Crystal	Case	Theory	Remark	Result
bare (100) face of TiN	reaction [C7H8N]* + MoCl5 → Cl* + [C7H8N]MoCl4 at a full inhibitor layer of p-toluidine (bound by toluidine → C7H8N* + ½ H2; 5.6 per nm²), cell footprint 1.78 nm²	rev-vdW-DF2//r2SCAN+rVV10	not checked against measurements; from a constrained structure, not a true saddle; the adsorbed precursor is ionized, so this holds only at about one per cell	activation energy Ea referenced to the adsorbed state 7.99 eV
α-cristobalite SiO2(101) with 4.9 Si-H per nm²	reaction Si-H* + Ru(PhEt)(Et-chd) → Si-Ru(Et-chd)(PhEt·H)* (Ru(PhEt)(Et-chd) = (1-ethyl-1,4-cyclohexadiene)(ethylbenzene)ruthenium), 1.63 nm² cell	r2SCAN+rVV10	this method missed its lab check on barriers; a lower path may exist	activation energy Ea referenced to the adsorbed state 1.44 eV; transition-state energy referenced to the reactants at infinite separation 0.81 eV; largest Ea from a path minimum 1.64 eV
amorphous HfO2 with 6.7 OH/nm²	reaction GeCl4 → GeCl3* + Cl*, cell footprint 1.19 nm²	optB88-vdW//r2SCAN+rVV10	r2SCAN+rVV10 missed its lab check on barriers; a higher saddle may lie on the way; a lower path may exist; one patch of a glass that a learned potential made	activation energy Ea referenced to the adsorbed state 0.62 eV; transition-state energy referenced to the reactants at infinite separation -0.56 eV
clean Cu(111) surface	reaction C4H3S* + H2 → thiophene + H* at a full inhibitor layer of thiophene (bound by thiophene → C4H3S* + ½ H2; 4.7 per nm²), cell footprint 1.48 nm²	RPBE//r2SCAN+rVV10	r2SCAN+rVV10 missed its lab check on layers' densities and losses	activation energy Ea referenced to the adsorbed state 1.42 eV; transition-state energy referenced to the reactants at infinite separation 1.43 eV; reaction energy with the products still adsorbed, referenced to the separated reactants -1.14 eV; reaction energy from the separated reactants to the separated products -1.68 eV; E(separated products) − E(separated reactants), with the surface annealed -1.86 eV; desorption energy E_des of the gas-phase product -0.54 eV
amorphous Si3N4 with 4.3×10¹⁴ cm⁻² NH2 and 4.3×10¹⁴ cm⁻² NH	reaction N-H* + Ir(acac)3 → N-Ir(acac)2* + Hacac (Ir(acac)3 = tris(acetylacetonato)iridium), cell footprint 2.33 nm²	rev-vdW-DF2//r2SCAN+rVV10	r2SCAN+rVV10 missed its lab check on barriers; its edge-sharing tetrahedra may be unusually reactive; one patch of a glass that a learned potential made; the slab has a lower form	activation energy Ea referenced to the adsorbed state 1.71 eV; transition-state energy referenced to the reactants at infinite separation 0.82 eV
amorphous Al2O3 with 7.2 OH per nm²	reaction O-H* + RuO4 → O-RuO3(OH)*, 1.11 nm² cell	HSE06-D3(BJ)//r2SCAN+rVV10	r2SCAN+rVV10 missed its lab check on barriers; includes a surface proton's move; its electronic state is in doubt; one patch of a glass that a learned potential made; the slab has a lower form	activation energy Ea referenced to the adsorbed state 1.84 eV
amorphous InGaZnO4 with 6.9 OH/nm²	reaction Hf(MeCp)2Me(OMe) → Hf(MeCp)2(OMe)* + Me* (with one of the surface's OH pulled off it and onto the Hf in the product's settled form, so that the unit has no bond to the surface; Hf(MeCp)2Me(OMe) = methoxo(methyl)bis(methylcyclopentadienyl)hafnium), cell footprint 1.16 nm²	ωB97M-V//r2SCAN+rVV10	r2SCAN+rVV10 missed its lab check on barriers; one patch of a glass that a learned potential made; the slab has a lower form	activation energy Ea referenced to the adsorbed state 0.59 eV; transition-state energy referenced to the reactants at infinite separation -1.10 eV
dimerized Si(100)-(2×1) surface saturated with one Cl atom per dimer atom	reaction RuCp2 → Ru(C5H5)* + C5H5* (opening one of the surface's Si-Si bonds; RuCp2 = bis(cyclopentadienyl)ruthenium), cell footprint 1.18 nm²	rev-vdW-DF2//r2SCAN+rVV10	r2SCAN+rVV10 missed its lab check on barriers	activation energy Ea referenced to the adsorbed state 3.55 eV; transition-state energy referenced to the reactants at infinite separation 3.06 eV